Ta2W3C5 in No. 8, Mo dopant on a W site (site 2 of 2), 1/9 substitution
functional: rev-vdW-DF2
remark: doubtful: it includes the strain energy of another functional's geometry
substitution energy E_sub: -0.02 eV